DFT results

Compound & Space group & Case & Functional & Remark & Result \\
\hline
CoRh$_3$Bi$_4$P$_4$ & P1 & - & r2SCAN & - & formation energy from the elements -0.38 eV atom⁻¹ \\
Fe$_2$IrCo$_2$NiGa$_2$ & P$\bar{4}$m2 & - & AM05+SOC & - & magnetic moment per atom 1.06 Bohr magnetons per atom \\
CsIO$_3$ (cesium iodate) & R3m & -2.4% biaxial strain in the (0001) plane, other dimensions held & mBJ & - & conduction-band effective mass 0.58 mₑ \\
AuC$_6$F$_5$ & Cmcm & - & HSE06+D3(BJ) & - & calculated band gap 2.71 eV \\
ZrW$_2$ & P6$_3$/mmc & on the lattice of TiW2 & r2SCAN+SOC & - & near-Fermi-level density of states (DOS, window half-width ≈ 0.4 eV) 0.539 states/eV per atom \\
SmCuGe & P4/nmm & - & PET-OMat-S (machine-learned potential) & not the ground state & elastic modulus C$_{44}$ 45.09 GPa; Hill-averaged Poisson ratio 0.259; polycrystalline longitudinal elastic wave velocity v$_l$ 4.327 km/s; speed of sound (shear waves, polycrystal) 2.466 km/s; elastic Debye temperature θ$_D$ 300.1 K \\
AlB$_2$N$_3$ & Cm & at 1.5 GPa & LDA & - & conduction-band effective mass 0.91 mₑ \\
Cd3In & Pm-3m & +0.8% biaxial strain in the (001) plane & r2SCAN & - & V/N 22.8 Å³/atom \\
GaCuSO & R3m & - & MACE-MPA-0 (machine-learned potential) & - & V/N 15.3 Å³/atom \\
CuPdCo$_2$O$_4$ & P2/m & - & PBEsol & - & 589 nm reflectivity 45.20 %; extinction coefficient at 589 nm 2.390; refractive index n (λ = 193 nm) 1.508 \\
In$_3$Ga$_4$P$_6$As & Cm & -2.25% biaxial strain in the (100) plane, other dimensions held & LAK & - & calculated minimum direct band gap 2.163 eV \\
Co$_5$Al & P$\bar{6}$2m & at 4 GPa & PBEsol+DMFT & - & maximum dynamically screened moment of a d shell in the paramagnetic state 0.575 μB; largest instantaneous d-shell moment m$_{inst}$ 1.520 μB; quasiparticle mass renormalization 1.885 \\